Q: What does PBE give for Sb2GaP2As (Imm2) (remark: doubtful: it includes the strain energy of another functional's geometry)?
A: The ΔE_f is 0.06 eV atom⁻¹.

Q: What does PET-OMat-S (machine-learned potential) give for LiAgNi2O4 (P2/m)?
A: The volume per atom is 9.9 Å³ per atom.

Q: What does PBE give for Sc2GeSiO7 (Cm)?
A: The total (electronic + ionic) dielectric constant is 11.8.

Task: estimate the PET-MAD-S 1.6 (machine-learned potential) result for Li2InPb (Fm-3m) ((001) plane strained biaxially by +2%).
Answer: strain energy 1.806 meV atom⁻¹ and mean in-plane stress (negative in compression) 0.718 GPa